First-principles data

| Formula | Symmetry | System | Functional | Remark | Result |
|---|---|---|---|---|---|
| Ga₂Mg₃Se₆ | C2, no. 5 | carriers: electrons | HSE06 with spin-orbit coupling where it matters, at 300 K | - | density-of-states mass of the electrons in HSE06 0.20 mₑ |
| F-43m NiMnSb(110) on I4/m XeIF7(112) | - | - | r²SCAN+rVV10 | - | shortest distance across 1.87 Å; interface dipole -2.01 eV |
| hexagonal Zr₃Al₃C₅(0001)/orthorhombic SrZnO₂(100) interface, fit 2 | - | - | r²SCAN+rVV10 with HSE06 band edges | this method failed a lab check: a barrier's change between two metals on one substrate | electron barrier 1.94 eV; hole barrier 1.92 eV |
| MAX-phase Ti₂AlN(0001) grown on hexagonal Ru(101̄0), fit 4 | - | - | r²SCAN+rVV10 | - | work of separation 6.25 J/m²; shortest distance across 2.53 Å; contact potential -0.0109 eV |
| Al0.625Ga0.375N/Al0.5Ga0.5N on AlN(0001) | - | - | HSE06 with spin–orbit coupling | - | electron barrier from the first layer into the second -0.203 eV; calculated first layer's gap 4.69 eV; calculated second layer's gap 4.37 eV |
| hexagonal WC(101̄0)/hexagonal CaAgP(101̄0) interface | - | - | r²SCAN+rVV10 with HSE06 band edges | this method failed a lab check: a barrier's change between two metals on one substrate | electron barrier -0.266 eV; hole barrier 0.408 eV |
| CaI2 on MoS2 | - | - | r²SCAN+rVV10 with HSE06 band edges | this method failed a lab check: barrier for holes | hole barrier from the lower sheet into the upper 0.849 eV |
| R-3m Sr2NI(10-11) on P42/mmc PtS(110) | - | - | r²SCAN+rVV10 with HSE06 band edges | - | valence offset (film less substrate) -0.334 eV; conduction offset (film less substrate) 0.899 eV |
| orthorhombic Rb₂PtS₂(011) grown on cubic AlAs(110) | - | - | r²SCAN+rVV10 with HSE06 band edges | - | valence offset (film less substrate) 1.14 eV; conduction offset (film less substrate) 1.57 eV |
| Ba2PdO3 | Immm | - | r²SCAN | - | smallest cell that fits SrTiO3(001) within 2% 107 Å²; strain at the best simple match to SrTiO3(001) 4.8 % |
| Sn₃PtSr₃ | C2/m, no. 12 | - | r²SCAN | - | net magnetic moment 0.00 μB per atom |
| PtTe₂/BiITe van der Waals heterostructure | - | - | r²SCAN+rVV10 | unreliable, as it has next to no gap | binding energy 13.2 meV/Å²; spacing 3.70 Å; interface dipole -0.0119 eV |